- Zr2WGe2Si4 [C222]: DFT-PBEsol bulk elastic modulus 159 GPa
- HfPtO4 [I4_1md]: DFT-r2SCAN E_form -2.14 eV per atom
- CdGaSbS [R3m]: DFT-PBEsol a-axis lattice constant 4.236 Å, c 20.60 Å, mass per unit volume 5.228 g cm⁻³, mean NN distance 2.466 Å
- Cr2AlB [P6_3/mmc], +1.6% uniaxial strain along [11-20], other dimensions held: SevenNet-0 (machine-learned potential) strain energy per atom 2.690 meV atom⁻¹, σ_uniaxial (tensile > 0) 4.782 GPa
- LiSc2TaO6 [R3], +2.25% biaxial strain in the (0001) plane: DD-RSH-CAM+SOC calculated Eg (direct) 7.393 eV
- Al4PAsSb2 [Pmm2]: PBEsol+D4+SOC (remark: doubtful) electron effective mass m* 0.33 m₀
- LiAgGa2S4 [I-42m], -1.2% biaxial strain in the (001) plane: DFT (LDA) lowest optical phonon frequency at Γ (imaginary shown as negative) 60.71 1/cm
- Cu3In2RhO6 [C2/m]: DFT-PBEsol mh* (harmonic average over directions) 1.186 m₀, GH 38.94 GPa, polycrystalline Young's modulus (Hill) 107.4 GPa, highest Γ-point phonon frequency of the simulation cell 667.1 1/cm, ΔH_mix relative to CuRhO2 (R-3m) and CuInO2 (R-3m) -6.449 meV atom⁻¹, νH 0.379
- HfZrMoRh [P4mm], at 3 GPa: DFT (LDA) V/N 16.7 Å³/atom
- MgCdSTe [P3m1]: DFT-PBEsol V/N 28.5 Å³/atom
- TaVPt6 [Cmmm], +0.8% biaxial strain in the (001) plane: PBEsol+SOC DOS within ~0.2 eV of EF 0.666 states/eV per atom, highest spin moment of any atom 0.769 μ_B, magnitude of the largest atomic orbital magnetic moment 0.019 μ_B
- SrBi2O6 [P-31m], at 12 GPa: DFT-PBEsol lowest optical phonon frequency at Γ (imaginary shown as negative) 64.60 1/cm, average electronic part of the relative permittivity 4.594, n∞ (orientational average) 2.143, ne − no -0.258
- YScZr [I4mm]: DFT-PBEsol (remark: without LO-TO splitting) ω_max(Γ) 192 1/cm
- GaAlN2 [Pmmn], -1% biaxial strain in the (100) plane: GW (G0W0 from HSE06) calculated band-gap energy 4.16 eV
- MgZr2Rh [P4mm], at 1.5 GPa: DFT-PBEsol lowest optical phonon frequency at Γ (imaginary shown as negative) 130.5 1/cm
- CaSi3Ge [Fmm2]: PET-OMat-S (machine-learned potential) (remark: without LO-TO splitting) ω_max(Γ) 316 1/cm
- KInO2 [P6_3/mmc]: WC (remark: doubtful) mh* (harmonic average over directions) 1.664 m₀
- HgCdSe2 [P3m1]: DFT-PBEsol (remark: without LO-TO splitting) ω_max(Γ) 185 1/cm
- Pb3SnS4 [C2/m], +0.75% biaxial strain in the (001) plane: DFT-r2SCAN calculated band-gap energy 0.30 eV
- Li2RaSiS4 [I-42m]: r²SCAN+D4 V/N 22.7 Å³/atom
- BaB2SnO6 [R-3], -0.5% biaxial strain in the (0001) plane: r²SCAN+SOC strain energy per atom 0.388 meV atom⁻¹, average in-plane stress (σxx + σyy)/2 (tensile > 0) -0.963 GPa
- Mo2ZrCN2 [I4/mmm]: DFT-r2SCAN mass per unit volume 8.155 g cm⁻³, mean NN distance 2.132 Å, average distance between Mo and its 6 nearest neighbours 2.213 Å
- alpha-zinc pyrovanadate, -1% uniaxial strain along [001]: r²SCAN+rVV10 calculated Eg (direct) 2.853 eV
- Ti4SiO [P2/m]: DFT-HSE06 (remark: without LO-TO splitting) ω_max(Γ) 634 1/cm
- K2CaCd2Te4 [C2/m]: DFT-PBEsol E_form -0.92 eV per atom
- D03 Mg3Y: DFT-r2SCAN (remark: without LO-TO splitting) ω_max(Γ) 251 1/cm
- GaAl2As3 [Imm2]: B3PW91 calculated Eg (direct) 2.571 eV
- Zn2AlIn3O8 [R-3m]: SevenNet-0 (machine-learned potential) bulk elastic modulus 145 GPa
- Zn2Y2Cu2As3P [Cm], +2% biaxial strain in the (001) plane: DFT-r2SCAN lowest optical phonon frequency at Γ (imaginary shown as negative) 62.95 1/cm
- Sn2Ge2S3Se [Cm], +2% biaxial strain in the (001) plane, other dimensions held: DFT-PBEsol (remark: doubtful) maximum first-shell Ge–neighbour separation r_max 3.182 Å
- Zn4SbPN6 [Cm]: DFT-HSE06 calculated Eg (direct) 2.892 eV
- ZrRuNiMg [F-43m], on the lattice of ZrRuNiIn: DFT-PBEsol net spin moment 0.00 μ_B/atom